C12H10O2PbS2 (P21/c), (102) surface, ending in half a plane of H over half a plane of H, half a plane of HC, half a plane of C, half a plane of CS, half a plane of C, half a plane of C, half a plane of O, half a plane of PbH2C2, half a plane of O, half a plane of C, half a plane of C, half a plane of CS, half a plane of C, half a plane of HC, half a plane of H, half a plane of H and H, from the bulk band edges
functional: r2SCAN+rVV10
CBM depth below vacuum: 3.63 eV